Computed values

With transition-state theory on ωB97M-V//r2SCAN+rVV10, we obtain for the reaction CoCp(CO)2 → Co(C5H5)(CO)* + CO (CoCp(CO)2 = dicarbonyl(cyclopentadienyl)cobalt) on amorphous SiO2 with 4.1×10¹⁴ OH/cm² (1.45 nm² cell, gas at 10 Pa) (remark: r2SCAN+rVV10 missed its lab check on sticking probabilities; one patch of a glass that a learned potential made; the slab has a lower form; with estimated vibrations) a log10 of the net rate per site in s⁻¹ at 150 °C, ignoring competing reactions of -11.6, a log10 of the net rate per site in s⁻¹ at 250 °C, ignoring competing reactions of -9.4, a log10 of the net rate per site in s⁻¹ at 350 °C, ignoring competing reactions of -7.9 and a log10 of the net rate per site in s⁻¹ at 450 °C, ignoring competing reactions of -6.8.
With transition-state theory on HSE06-D3(BJ)//r2SCAN+rVV10, we obtain for the reaction Mo(cht)(CO)3 → Mo(cht)(CO)2* + CO (Mo(cht)(CO)3 = tricarbonyl(cycloheptatriene)molybdenum) at a full inhibitor layer of acetylacetone (enol) (bound by Hacac + OH* → C5H7O2* + H2O; 3.6 per nm²), less one molecule per cell, on amorphous Al2O3 with 7.2×10¹⁴ OH/cm² (1.11 nm² cell, gas at 10 Pa) (remark: not checked against measurements; a lower path may exist; an unconfirmed saddle; one patch of a glass that a learned potential made; the slab has a lower form; with estimated vibrations) a log10 of the net rate per site in s⁻¹ at 150 °C, ignoring competing reactions of -29.1, a log10 of the net rate per site in s⁻¹ at 250 °C, ignoring competing reactions of -24.0 and a log10 of the net rate per site in s⁻¹ at 350 °C, ignoring competing reactions of -20.5.
Calculations on the reaction Hf(NMe2)4 → C8H23HfN4* + H* (by C-H scission; Hf(NMe2)4 = tetrakis(dimethylamido)hafnium) at a full inhibitor layer of ethanol (bound by EtOH → C2H5O* + ½ H2; 6.7 per nm²), less one molecule per cell, on bare W(110) (1.48 nm² cell, gas at 10 Pa) with transition-state theory on r2SCAN+rVV10 (remark: not checked against measurements; assumes that the H is carried off; the reference layer relaxed to a lower form; with estimated vibrations) yield a log10 of the net rate per site in s⁻¹ at 150 °C, ignoring competing reactions of -13.1, a log10 of the net rate per site in s⁻¹ at 250 °C, ignoring competing reactions of -11.9 and a log10 of the net rate per site in s⁻¹ at 350 °C, ignoring competing reactions of -11.1.
With transition-state theory on r2SCAN+rVV10, we obtain for the reaction Ru(tmm)(CO)3 → Ru(tmm)(CO)2* + CO* (Ru(tmm)(CO)3 = tricarbonyl(trimethylenemethane)ruthenium) at a full inhibitor layer of butylamine (bound by BuNH2 → C4H10N* + ½ H2; 2.5 per nm²), less one molecule per cell, on bare (0001) face of ruthenium (1.57 nm² cell, gas at 10 Pa) (remark: not checked against measurements; the product can fall back, so it assumes a further step that takes 1 s; with estimated vibrations) a log10 of the net rate per site in s⁻¹ at 150 °C, ignoring competing reactions of 1.6, a log10 of the net rate per site in s⁻¹ at 250 °C, ignoring competing reactions of 1.3 and a log10 of the net rate per site in s⁻¹ at 350 °C, ignoring competing reactions of 1.1.
With transition-state theory on HSE06-D3(BJ)//r2SCAN+rVV10, we obtain for the reaction N-H* + HfCl4 → N-HfCl3* + HCl at a full inhibitor layer of hexafluoroacetylacetone (enol) (bound by Hhfac + NH2* → C5HO2F6* + NH3; 1.7 per nm²), less one molecule per cell, on a-Si3N4 with 4.3 NH2/nm² and 4.3 NH/nm² (1.16 nm² cell, gas at 10 Pa) (remark: not checked against measurements; an unconfirmed saddle; its edge-sharing tetrahedra may be unusually reactive; one patch of a glass that a learned potential made; the slab has a lower form; with estimated vibrations) a log10 of the net rate per site in s⁻¹ at 150 °C, ignoring competing reactions of -2.8, a log10 of the net rate per site in s⁻¹ at 250 °C, ignoring competing reactions of 0.4 and a log10 of the net rate per site in s⁻¹ at 350 °C, ignoring competing reactions of 2.5.
Calculations on the reaction O-H* + HfCp2Cl2 → O-Hf(C5H5)Cl2* + CpH (HfCp2Cl2 = dichlorobis(cyclopentadienyl)hafnium) at a full inhibitor layer of butanethiol (bound by BuSH + OH* → C4H9S* + H2O; 3.3 per nm²), less one molecule per cell, on amorphous HfO2 with 6.7×10¹⁴ OH/cm² (1.19 nm² cell, gas at 10 Pa) with transition-state theory on optB88-vdW//r2SCAN+rVV10 (remark: not checked against measurements; from a constrained structure, not a true saddle; one patch of a glass that a learned potential made; with estimated vibrations) yield a log10 of the net rate per site in s⁻¹ at 150 °C, ignoring competing reactions of -4.9, a log10 of the net rate per site in s⁻¹ at 250 °C, ignoring competing reactions of -4.4 and a log10 of the net rate per site in s⁻¹ at 350 °C, ignoring competing reactions of -4.0.
Calculations on the reaction Zr(NMe2)4 → Zr(NMe2)3* + NMe2* (Zr(NMe2)4 = tetrakis(dimethylamido)zirconium) at a full inhibitor layer of acetylacetone (enol) (bound by Hacac → C5H7O2* + ½ H2; 2.7 per nm²), less one molecule per cell, on bare (111) face of copper (1.48 nm² cell, gas at 10 Pa) with transition-state theory on rev-vdW-DF2//r2SCAN+rVV10 (remark: not checked against measurements; the inhibitors move aside, over an unknown barrier; the product can fall back, so it assumes a further step that takes 1 s; with estimated vibrations) yield a log10 of the net rate per site in s⁻¹ at 150 °C, ignoring competing reactions of -14.7, a log10 of the net rate per site in s⁻¹ at 250 °C, ignoring competing reactions of -15.2 and a log10 of the net rate per site in s⁻¹ at 350 °C, ignoring competing reactions of -15.6.
Calculations on the reaction [C4H9S]* + Mo(NMe2)4 → NMe2* + [C4H9S]Mo(NMe2)3 (Mo(NMe2)4 = tetrakis(dimethylamido)molybdenum) at a full inhibitor layer of butanethiol (bound by BuSH → C4H9S* + ½ H2; 5.6 per nm²), less one molecule per cell, on bare TiN(100) (1.78 nm² cell, gas at 10 Pa) with transition-state theory on optB88-vdW//r2SCAN+rVV10 (remark: not checked against measurements; from a constrained structure, not a true saddle; its electronic state is in doubt; the final products' energy is unknown; the reference layer relaxed to a lower form; with estimated vibrations) yield a log10 of the net rate per site in s⁻¹ at 150 °C, ignoring competing reactions of -43.6, a log10 of the net rate per site in s⁻¹ at 250 °C, ignoring competing reactions of -36.6 and a log10 of the net rate per site in s⁻¹ at 350 °C, ignoring competing reactions of -31.8.